Simulation summary

We ran DFT (r2SCAN) on the 12 non-hydroxyl O atoms (those within 4 Å of the defect) at interstitial H (charge -1; as a hydroxyl; nearest metals Ga at 2.4 Å, Ga at 2.5 Å, Ga at 2.9 Å, In at 3.1 Å and Ga at 3.3 Å) in amorphous mixed oxide of indium, gallium and zinc in the atomic proportions 1:4:1 (remark: not checked against measurements; a learned potential made the glass; metals trap two of the electrons, and in HSE06 such forms are almost never as stable as charge +1; without the cell's charged background, about 0.2 eV higher per unit of positive charge) and found that its site-averaged initial-state O 1s CLBE shift relative to the same sites without the defect is -0.06 eV.